barium chloride fluoride [#129], temperature: 300 by Boltzmann equation in PET-MAD, on a structure that the potential relaxed and DFT didn't → average κL at 300 K (MLIP, BTE) 2.77 W/(m K), MLIP-BTE lattice thermal conductivity κL in the best-conducting direction at 300 K 3.19 W/(m K), smallest eigenvalue of κ_lat (ML potential, phonon BTE, T = 300 K) 1.93 W/(m K), κL anisotropy (max/min) at 300 K from the phonon BTE with an ML potential 1.65, orientation-averaged phonon thermal conductivity at 300 K excluding phonon-isotope scattering (BTE with MLIP force constants) 2.79 W/(m K), mean relative phonon linewidth at 300 K (BTE, machine-learning potential) 2.7 %
Sc₂HgS₄ [#227], temperature: 300, grain: 50 by Boltzmann equation in PET-OMAD, on a structure that the potential relaxed and DFT didn't → average κL at 300 K (MLIP, BTE) 2.16 W/(m K), MLIP-BTE lattice thermal conductivity κL in the best-conducting direction at 300 K 2.16 W/(m K), smallest eigenvalue of κ_lat (ML potential, phonon BTE, T = 300 K) 2.16 W/(m K), κL anisotropy (max/min) at 300 K from the phonon BTE with an ML potential 1.00, orientation-averaged phonon thermal conductivity at 300 K excluding phonon-isotope scattering (BTE with MLIP force constants) 2.16 W/(m K), mean relative phonon linewidth at 300 K (BTE, machine-learning potential) 2.6 %
La₄O₄TeSe [#123], temperature: 300 by Boltzmann equation in PET-MAD, on a structure that the potential relaxed and DFT didn't → average κL at 300 K (MLIP, BTE) 8.29 W/(m K), MLIP-BTE lattice thermal conductivity κL in the best-conducting direction at 300 K 10.79 W/(m K), smallest eigenvalue of κ_lat (ML potential, phonon BTE, T = 300 K) 3.30 W/(m K), κL anisotropy (max/min) at 300 K from the phonon BTE with an ML potential 3.27, orientation-averaged phonon thermal conductivity at 300 K excluding phonon-isotope scattering (BTE with MLIP force constants) 8.46 W/(m K), mean relative phonon linewidth at 300 K (BTE, machine-learning potential) 1.4 %
LiReN2 [P63/mmc], temperature: 300 by Boltzmann equation in PET-MAD, on a structure that the potential relaxed and DFT didn't → average κL at 300 K (MLIP, BTE) 41.68 W/(m K), MLIP-BTE lattice thermal conductivity κL in the best-conducting direction at 300 K 55.39 W/(m K), smallest eigenvalue of κ_lat (ML potential, phonon BTE, T = 300 K) 14.26 W/(m K), κL anisotropy (max/min) at 300 K from the phonon BTE with an ML potential 3.89, orientation-averaged phonon thermal conductivity at 300 K excluding phonon-isotope scattering (BTE with MLIP force constants) 42.50 W/(m K), mean relative phonon linewidth at 300 K (BTE, machine-learning potential) 0.9 %
KSb [#139], temperature: 300 by Boltzmann equation in PET-MAD, on a structure that the potential relaxed and DFT didn't → average κL at 300 K (MLIP, BTE) 1.32 W/(m K), MLIP-BTE lattice thermal conductivity κL in the best-conducting direction at 300 K 1.42 W/(m K), smallest eigenvalue of κ_lat (ML potential, phonon BTE, T = 300 K) 1.27 W/(m K), κL anisotropy (max/min) at 300 K from the phonon BTE with an ML potential 1.12, orientation-averaged phonon thermal conductivity at 300 K excluding phonon-isotope scattering (BTE with MLIP force constants) 1.33 W/(m K), mean relative phonon linewidth at 300 K (BTE, machine-learning potential) 2.7 %
TiNiSi [F-43m], temperature: 300 by Boltzmann equation in PET-MAD, on a structure that the potential relaxed and DFT didn't → average κL at 300 K (MLIP, BTE) 38.31 W/(m K), MLIP-BTE lattice thermal conductivity κL in the best-conducting direction at 300 K 38.31 W/(m K), smallest eigenvalue of κ_lat (ML potential, phonon BTE, T = 300 K) 38.31 W/(m K), κL anisotropy (max/min) at 300 K from the phonon BTE with an ML potential 1.00, orientation-averaged phonon thermal conductivity at 300 K excluding phonon-isotope scattering (BTE with MLIP force constants) 43.68 W/(m K), mean relative phonon linewidth at 300 K (BTE, machine-learning potential) 0.3 %
AlGaN₂ [#156], temperature: 300 by Boltzmann equation in PET-MAD (on a structure that the potential relaxed and DFT didn't) → average κL at 300 K (MLIP, BTE) 123.6 W/(m K), MLIP-BTE lattice thermal conductivity κL in the best-conducting direction at 300 K 147.5 W/(m K), smallest eigenvalue of κ_lat (ML potential, phonon BTE, T = 300 K) 75.8 W/(m K), κL anisotropy (max/min) at 300 K from the phonon BTE with an ML potential 1.95, orientation-averaged phonon thermal conductivity at 300 K excluding phonon-isotope scattering (BTE with MLIP force constants) 134.6 W/(m K), mean relative phonon linewidth at 300 K (BTE, machine-learning potential) 0.2 %
BaSb2O6 [P-31m], temperature: 300 by Boltzmann equation in PET-MAD, on a structure that the potential relaxed and DFT didn't → average κL at 300 K (MLIP, BTE) 7.74 W/(m K), MLIP-BTE lattice thermal conductivity κL in the best-conducting direction at 300 K 9.62 W/(m K), smallest eigenvalue of κ_lat (ML potential, phonon BTE, T = 300 K) 3.99 W/(m K), κL anisotropy (max/min) at 300 K from the phonon BTE with an ML potential 2.41, orientation-averaged phonon thermal conductivity at 300 K excluding phonon-isotope scattering (BTE with MLIP force constants) 7.79 W/(m K), mean relative phonon linewidth at 300 K (BTE, machine-learning potential) 1.0 %